Computed values

## TlGaSTe (Pm)
PBE+D4 results
remark: doubtful: it includes the strain energy of another functional's geometry
formation energy: -0.19 eV/atom

## AlIn2N3 (Cmc21), under 10 GPa
PBE results
lattice constant a: 3.330 Å
lattice constant b: 17.58 Å
lattice constant c: 5.397 Å
density: 6.279 g/cm³
mean distance to the nearest neighbour: 2.000 Å
shortest distance from In to its first shell of neighbours: 2.103 Å